Simulation summary

Crystal & Functional & Valence offset (film less substrate) [eV] & Conduction offset (film less substrate) [eV] \\
\hline
I-42d CuAlTe2(110) grown on F-43m CdSe(110) & r²SCAN+rVV10 with HSE06 band edges & 0.88 & 1.60 \\
P21/c As2Se3(010) grown on F-43m SiC(110) & r²SCAN+rVV10 with HSE06 band edges & 0.81 & 0.55 \\